| formula | space group | case | functional | remark | result |
|---|---|---|---|---|---|
| CH₂CNCH₂* → CH₂CN* + CH₂* over the Si-terminated (011) facet of IrSi (b < a < c) | - | - | RPBE//rev-vdW-DF2 | - | forward barrier Ea,fwd, referenced to the adsorbed reactant 0.68 eV |
| cleavage of fluorine from surface-bound SiCl₂F, with SiCl₂ and F both staying adsorbed, on NbSi₂(101̄2) terminated by silicon | - | - | RPBE//rev-vdW-DF2 | not checked against measurements | reaction energy at infinite separation of the adsorbed species 0.07 eV |
| the aqueous cleavage of the Si-O bond of Si(OSiH3)(OH)2-OSiH3 (a cluster model of SiO2) by F⁻ with NH4⁺ | - | 3 further explicit waters, etchant at 1 mol/L, its parts already together, associative path | ωB97M-V/SMD//B3LYP-D4 | this method missed its lab check | ΔG(separated reactants → reactant complex) at 25 °C 14.4 kJ/mol; Gibbs free energy of the first transition state (Si-F bond formation) relative to the separated reactants at 25 °C 35.3 kJ/mol; Gibbs energy of the addition intermediate at 25 °C measured from the isolated reactants 24.2 kJ/mol; free energy of the second transition state (Si–O bond breaking) relative to the isolated reactants at 25 °C 64.5 kJ/mol; relative free energy of the product complex (PC) at 25 °C, with the sum of the isolated reactants set to zero 34.5 kJ/mol |
| gaseous AlEt3(C2H4) | - | - | PBE0-D3(BJ) | - | shortest center-to-ligand Al-C distance 1.986 angstrom; longest Al–C distance from central atom to ligand 2.609 angstrom; intrinsic atomic orbital (IAO) charge of the central Al atom 1.04 e; q(Al) of the central atom from Bader analysis 2.29 e |
| underdense amorphous InGaZnO₄ of density 5.24 g/cm³ | - | Zn atom (bonded to 4 O at 1.96 to 2.05 Å), defect-free, quenched sample 8 | r2SCAN | such values missed their lab check; a learned potential made the glass; the sign means little, as η is near 1 | QCC C_Q for Zn-67 -13.1 MHz; electric-field-gradient (EFG) asymmetry η 1 |
| zinc-blende GaSb | F4̄3m, cubic | Si_Ga defect, charge +1 | PBEsol | the host's gap nearly or wholly closes in this functional | longitudinal force constant ΦL(Si–Sb) for the 4 Sb atoms nearest to Si 5.3 eV/Å² |
| anatase TiO2 with 2 Ga for Ti and 1 O vacancy in 16 formula units | - | lowest arrangement found, stress-free | PBEsol | the same calculation in r2SCAN+rVV10 missed its lab check; these methods wrongly put other TiO2 phases below rutile | total energy with respect to the rutile phase -41.4 meV per formula unit |
| surface formed by adsorbing HBr on bare AlN(101̄0) at an areal density of 1.1 nm⁻² | - | 0.93 nm² cell | r²SCAN+rVV10 | from a provisional projection | pre-modification mean ICOHP of the back bonds to Al that survive, at surface N that becomes bonded to 1 added H -6.81 eV; back-bond strength as mean ICOHP after modification, intact N–Al bonds of surface N bonded to 1 added H -5.45 eV |
| full-Heusler SnTiNi₂ | - | r2SCAN structure | HSE06 | the lattice has imaginary phonons at 295 K in one or more functionals | ⟨vF⟩ 5.12 ×10⁵ m/s |
| zero-bias junction of FE Hf₀.₅Zr₀.₅O₂(001) (Pca2_1) with B-terminated TiB₂(0001) on both sides | - | 8 cation planes thick, ordered alloy, AlB2-type TiB2 strained to fit the film, abrupt single-domain model, polarization counted from cubic fluorite | TASK on r²SCAN+rVV10 geometries | the same calculation in r2SCAN+rVV10 missed its lab check; includes any change in the interface's bonding | n-type Schottky barrier for P away from the electrode relative to P toward it -0.73 eV |
| GeF₃-H oxidation at the Ge-H bond (oxidant: AcOOH, solvent: water) | - | 3 further explicit waters, etchant at 1 mol/L, multistep oxidation | LC-ωPBE-D3(BJ)/SMD//B3LYP-D4 | this method missed its lab check; no saddle was found, so a constrained structure stands in for it; in ωB97M-V/SMD it lies below a neighboring minimum, so is no barrier from that side | Gibbs free energy difference ΔG at 25 °C of transition state 1 (Ge-O formation accompanied by H transfer) with respect to the sum of the isolated reactants 34.9 kJ/mol |
| zinc-blende AlAs | F4̄3m, cubic | Hᵢ–Si_Al, in its lowest form at each charge | HSE06 | the pair may not be bound; not checked against measurements | change in defect formation energy at -1.5% volumetric strain under hydrostatic deformation, charge state +2, Fermi level at the VBM 51 meV; change in defect formation energy at +1.5% volumetric strain under hydrostatic deformation, charge state +2, Fermi level at the VBM -52 meV; strain-induced change in formation energy of the defect in charge state +2 with the Fermi level at the valence band maximum, most favourable orientation, (001) biaxial strain of -2% 193 meV; strain-induced change in formation energy of the defect in charge state +2 with the Fermi level at the valence band maximum, most favourable orientation, (001) biaxial strain of +2% 145 meV; E_form(ε = -1%) − E_form(ε = 0), uniaxial σ ∥ [110], q = +2, EF = EV, lowest-energy orientation 128 meV; E_form(ε = +1%) − E_form(ε = 0), uniaxial σ ∥ [110], q = +2, EF = EV, lowest-energy orientation 18 meV |
| wurtzite GaN | - | Hᵢ–Fe_Ga, charge +1, spin 5/2, about C3v symmetry, nucleus: Ga with 4 N at 1.90 to 2.01 Å and 1 Fe at 2.65 Å, 2.65 Å from the atom with the most spin, mean of 3 alike | DD-PBE0 on HSE06 geometries | the sign means little, as η is near 1 | ⁶⁹Ga nuclear quadrupole coupling eQV_zz/h -24.6 MHz |
| gas-phase dissociation GaMe2(OtBu)⁻ → GaMe2 + OtBu⁻ | - | - | ωB97M-V//ωB97X-D3(BJ) | not checked against measurements; the ion is at best metastable | D(0 K) 2.33 eV |
| gaseous CrOCl4⁻ | - | doublet, anion of: tetrachlorooxochromium | ωB97X-D3(BJ) | - | zero point energy (ZPE) 0.251 eV; ω_min (harmonic) 46 cm-1; highest harmonic frequency ω_max 1186 cm-1 |
| extra Zn atom in amorphous SiOₓ with x = 1.5 | - | mean over cells' lowest sites | HSE06 on r²SCAN geometries | not checked against measurements; the glass is a bond-switching model | (2+/0) defect level above the top of the valence band 0.85 eV |
| gas-phase reaction SnCl3(OiPr) → SnCl3(OH) + propene | - | - | transition-state theory on CCSD(T)//PBE0-D3(BJ) | not checked against measurements | log10 of the first-order rate coefficient at the high-pressure limit, in s⁻¹, at 200 °C -12.1; log10 of the first-order rate coefficient at the high-pressure limit, in s⁻¹, at 300 °C -7.6; log10 of the first-order rate coefficient at the high-pressure limit, in s⁻¹, at 400 °C -4.3 |
| amorphous SiO2 with 4.1 OH per nm² | - | etch step (*O)2Si(OH)2 + HCOOH(g) → (*O)Si(OCHO)(OH)2 + *OH (HCOOH breaking the Si-O back bond; once the site has reacted with 1 H2O), at the Si that starts bonded to O at 1.61, O at 1.63, O at 1.63 and O at 1.63 Å, whose 1.63 Å bond breaks, 1.45 nm² cell | r²SCAN+rVV10 | this method missed its lab check on barriers; one patch of a glass that a learned potential made; one site of one small amorphous model; the surface is metastable, as it has a lower form | activation energy from the adsorbed state 1.40 eV; ΔE‡ measured from the separated reactants 0.52 eV; ΔE‡_rev 0.55 eV |
| third transition state in the aqueous cleavage of the Si-O bond of SiF3-OH by H3PO4 | - | 3 further explicit waters, etchant at 1 mol/L, associative path; at this point: H transfer | B3LYP-D4/C-PCM | - | r(Si–O_leaving) 1.776 angstrom; modulus of the imaginary frequency ωi 749 cm-1 |
| Nb/N co-substituted polar orthorhombic Hf₀.₅Zr₀.₅O₂, Nb at 12.5% of the cation sublattice and N at 6.25% of the anion sublattice | - | stress-free, one quasi-random Hf14Zr14Nb4O60N4 cell | PBEsol | not checked against measurements | ε∞ (mean) 5.85 |
| c-BN | - | Mg_B defect, charge -1 | r2SCAN | such values missed their lab check | N 1s ΔBE (initial state, defective minus perfect crystal, 4-atom average at 1.8 Å from the defect center) -2.28 eV |
| AlRh | Pm3̄m, cubic | unsupported nanowire of diameter 0.98 nm with its axis along [110], made, 24 atoms per repeat, as Al12Rh12, 300 K, current along the wire | PBEsol + non-self-consistent spin-orbit coupling on rescaled r²SCAN geometries | not checked against measurements | conductance in the ballistic limit 5.04 G₀; specific ballistic conductance Gb/A 0.521 ×10¹⁵ S/m²; ballistic conductance per unit area relative to bulk 1.24; relative conductivity σ/σ_bulk (constant-τ approximation, same τ for both) 0.906 |
| Si substituting for Ni at the metastable form of the coincidence interface of Si-terminated NiSi2(111) with N-terminated TiN(111) | - | one antisite atom per 0.88 nm², matched at 7:12 surface cells, rotated by 10.9°, TiN strained by -2.8% and -2.8% | PBEsol | the same calculation in r2SCAN missed its lab check; an idealized interface, with no sites tried inside the TiN; the clean interface may be only metastable; the conductor would break within itself first; the fracture surfaces are metastable | work-of-separation change per antisite atom, Rice–Wang, NiSi₂ fracture surface (embrittling if negative) -0.60 eV |
| Si₂N₂O | Cmc2₁, orthorhombic | Sn_Si defect, net spin 0 μB at charge 0 and 1 μB at charge -1 | HISS | one charge is never the lowest (negative U); one vibration describes it poorly; such barriers missed their lab check, and real ones can be far lower | classical electron capture barrier at charge 0 from the configuration coordinate diagram 0.01 eV; activation barrier for capture of an electron at charge 0, Marcus model 0.01 eV; ΔEb for h⁺ capture (Marcus), initial charge state -1 2.10 eV |
| amorphous Ga-Zn oxide (Ga:Zn = 1:1) | - | O atom (bonded to 1 Ga and 3 Zn; 3.50 Å from the defect) at an O vacancy (charge +2; the missing O was bonded to 1 Ga and 3 Zn; nearest metals Zn at 2.0 Å, Zn at 2.3 Å, Zn at 2.5 Å, Ga at 3.2 Å and Ga at 3.2 Å) | LAK on r²SCAN geometries | such values missed their lab check; a learned potential made the glass; includes a lasting rearrangement of the glass; the sign means little, as η is near 1 | ¹⁷O QCC (C_Q) -1.11 MHz |
| wurtzite Al0.75Sc0.25N with La on 8.33% of the cation sites | - | (0001) film at -3% biaxial strain, one quasi-random Al32Sc12La4N48 cell, lowest unconstrained path found for polarization reversal in 48 formula units | r²SCAN+rVV10 | not checked against measurements | polarization reversal barrier 58.7 meV per formula unit |
| amorphous In-Ga mixed oxide with a molar In-to-Ga ratio of 1:1 | - | mean spectrum of 32 random O atoms, defect-free, 1 eV broadening, energy scale calibrated to ZnO's measured peak | LAK with a full core hole on r²SCAN geometries | not checked against measurements; a learned potential made the glass | peak absorption cross section at the oxygen K edge (1st peak out of 2) 0.89 Mb; O K-edge XAS intensity at the top of peak 2 of 2 (as a cross section) 0.74 Mb |
| bare Cu(111) | - | Si2Cl6 adsorbed on a full inhibitor layer of butanethiol (bound by BuSH → C4H9S* + ½ H2; 6.1 per nm²), 1.48 nm² cell, gas at 10 Pa | transition-state theory on r²SCAN+rVV10 | not checked against measurements; with estimated vibrations | log₁₀ of the equilibrium fractional surface coverage of the undissociated molecule at 400 °C, reactions excluded -11.5 |
| surface-chlorinated α-Al₂O₃(0001) with terminal Cl and bridging OH coverages of 5.1 and 5.1 nm⁻², respectively | - | etch step *AlCl + HCl(g) → *AlCl-Cl + H (on 1 Cl) (HCl splitting its H-Cl bond), 1.37 nm² cell | HSE06-D3(BJ)//r²SCAN+rVV10 | not checked against measurements; other bonds change too; the product isn't quite the equation's | energy change on forming the product from the separated reactants -0.21 eV |
| antipolar Pbca phase of Hf₀.₅Zr₀.₅O₂ with 6.25% Ti substitution on the cation sublattice | - | clamped to the polar phase's (001) plane at +1% biaxial strain, in its own lowest orientation, one quasi-random Hf15Zr15Ti2O64 cell | r²SCAN+rVV10 | - | ECN(Ti) 6.3; d_mean(Ti), bond length 2.047 angstrom; ECN(Hf) 6.8; d_mean(Hf), bond length 2.140 angstrom; ECN(Zr) 6.8; d_mean(Zr), bond length 2.152 angstrom |
| SiH₂F₂ on the (110) surface of molybdenum | - | - | RPBE//rev-vdW-DF2 | the same calculation in rev-vdW-DF2 missed its lab check; some starts fell apart, so it may be short-lived | energy of adsorption (negative = exothermic) -1.43 eV; formation energy taking HF(g), SiH₄(g) and H₂(g) as reference states -3.65 eV |
| gaseous GaHCl⁻ | - | singlet, anion of: chlorohydridogallium | ωB97X-D3(BJ) | - | harmonic vibrational wavenumber (mode 1 of 3, in increasing order) 248 cm-1; harmonic vibrational wavenumber (mode 2 of 3, in increasing order) 598 cm-1; harmonic vibrational wavenumber (mode 3 of 3, in increasing order) 1387 cm-1 |